First-principles data

With DD-PBE0 on HSE06 geometries, we obtain for a vanadium-on-hafnium substitution in hafnon (hafnium orthosilicate) (charge 0, spin 1/2, about D2d symmetry, nucleus: Si with 4 O at 1.63 Å, 3.55 Å from the atom with the most spin, mean of 4 alike) a net spin on the atom (in its Voronoi cell) of 0.001 electrons.

With r2SCAN meta-GGA, we obtain for rhodium diffusion via vacancies in WC (tungsten carbide) (space group #187) (C sublattice, paired with V_C, rich limits at the elemental references or the onset of spontaneous vacancy formation, other compounds not considered) (remark: this method missed its lab check; an upper bound; diffusion in real samples may be far faster) an activation energy of diffusion with equilibrium vacancies (W-rich) of 4.94 eV and an activation energy of diffusion with equilibrium vacancies (C-rich) of 5.40 eV.

With optB88-vdW//rev-vdW-DF2, we obtain for the reaction Hf(MeCp)(CH3)* → Hf(CH3)* + (MeCp)* on Hf/N-terminated HfN(100) (remark: the same calculation in rev-vdW-DF2 missed its lab check; DFT didn't follow the whole path) an activation barrier from the adsorbed reactant of 1.57 eV.

Calculations on Janus monolayer Ge2SSe of SnS type with Ge–S in the top sublayer and Ge–Se in the bottom sublayer (in a form with the cell's two metals shifted opposite ways, on the polar form's lattice) with r²SCAN+rVV10 (remark: not checked against measurements; the gap closes away from the polar form, so it's sensitive to the k-mesh) yield an energy relative to the polar form of 238.08 meV per 4-atom cell.

With r2SCAN meta-GGA, we obtain for a beryllium–carbon defect pair (Be(Al)–C(N)) in wurtzite aluminum nitride (space group #186) (charge +4, C1 symmetry, atom: the defect's Be, with 2 N and 1 C as neighbours) a single-atom (Einstein) wavenumber (stiffest axis, with all other atoms held) of 881 cm-1, a single-atom (Einstein) wavenumber (middle axis, with all other atoms held) of 663 cm-1 and a single-atom (Einstein) wavenumber (softest axis, with all other atoms held) of 464 cm-1.

With rev-vdW-DF2//r²SCAN+rVV10, we obtain for the reaction HCl(g) → Cl(surface) + 1/2 H2(g) on Cl adsorbed on clean Ir(100), coverage 20.4 nm⁻² (surface unit cell of 1.18 nm²) (remark: r2SCAN+rVV10 missed its lab check; a rebuilt layer, which a real surface needn't reach; r2SCAN+rVV10's magnetism here may be an artefact) a mean reaction energy (from zero up to this coverage) of -0.20 eV.

With TASK on r²SCAN geometries, we obtain for boron-doped R3m InGaZnO4 with a dopant concentration of 1.4×10²¹ cm⁻³ (11.1% of the gallium sites) (crystal with separate Ga and Zn layers, neutral dopants in a periodic supercell, undoped r2SCAN lattice parameters, C_s site symmetry, without SOC) (remark: not checked against measurements; another form is close in energy, and other methods may prefer it; the valence band edge is ill-defined) a theoretical mean energy of the impurity band in the gap (above the valence band edge) of 0.26 eV, a theoretical bottom of the impurity band in the gap (above the valence band edge) of 0.16 eV, a theoretical top of the impurity band in the gap (above the valence band edge) of 0.35 eV, a filling of the impurity band in the gap of 100 %, a share on B of the impurity band in the gap of 0.0 % and a share on B's neighbors of the impurity band in the gap of 29 %.

With r²SCAN ΔSCF on r²SCAN+rVV10 geometries, we obtain for a C atom (in C4H9O2Sb; bonded to H, O and C) of the adsorbed product of the step O-Sb(OEt)2* + H → O-Sb(OEt)(OCHMe)* + H2 (earlier: Sb(OEt)3 binds at O-H and loses OEt as EtOH) on silanol-terminated SiO2 (α-cristobalite, (101) face) with 4.9 single ≡Si–OH sites per nm² (θ = 0.61 nm⁻²) (remark: its lab check passed, but had no case like this; the product may have lower forms; less sure, as electrons probably drifted into a level that the hole pulls down; about the mean of a spin-split line) a core-level C 1s binding energy (from the vacuum level of the adsorbate-free surface, calibrated to one measured line) of 291.13 eV.

With HSE06 on r²SCAN geometries, we obtain for an O atom (bonded to 2 In and 2 Zn; 3.09 Å from the defect) at an O vacancy (charge 0; the missing O was bonded to 1 In and 3 Zn; nearest metals Zn at 1.5 Å, Zn at 1.7 Å, Zn at 1.8 Å, In at 2.8 Å and In at 2.9 Å) in amorphous In-Zn oxide (In:Zn = 1:2) (remark: such values missed their lab check; a learned potential made the glass) a quadrupole coupling C_Q of ¹⁷O of -4.16 MHz.

With ωB97M-V/SMD//B3LYP-D4, we obtain for Ga–Sb bond cleavage in GaCl2(H2O)-SbH2 (a cluster model of GaSb) by HBr in aqueous solution (reactants plus 3 explicit H2O, preformed etchant complex conc. 1 M, incoming group attaches to the metal first) (remark: this method missed its lab check; in ωB97M-V/SMD it lies below a neighboring minimum, so is no barrier from that side; the vibrations don't confirm a saddle; includes the metal's uptake of water; the metal may hold too few waters) a Gibbs energy of the third transition state relative to the separated reactants (Ga-Sb breaks, 25 °C) of 36.0 kJ/mol.

With HSE06 at r²SCAN's lattice, we obtain for Cu on Ga's site next to Si on Ga's site in zinc-blende GaAs (space group F-43m) (charge -1, Cs symmetry, local vibrational mode: the highest of 3) a harmonic wavenumber (64-site cell, one k-point) of 393 cm-1.

With TASK on r²SCAN geometries, we obtain for InAlP2 (P-4m2) at a substitutional Zn doping level of 1.4×10²¹/cm³ (12.5% of Al positions) (ordered-alloy model without spin-orbit coupling, periodic arrangement of neutral dopant atoms, undoped bulk r2SCAN cell dimensions) (remark: the same calculation in HSE06 missed its lab check; the band edge that is followed isn't the host's outermost in this method) a theoretical change in the band gap on doping (between the host-like band edges) of -0.011 eV.